First-principles data

Cd₅Pb₃Te₈ (Cm)
functional: GGA-PBE
⟨d⟩ from the Pb site to its 4 NNs: 3.176 Å

PbSi₅Sn₂ (Cm)
functional: GGA-PBE
⟨d⟩ from the Pb site to its 4 NNs: 2.703 Å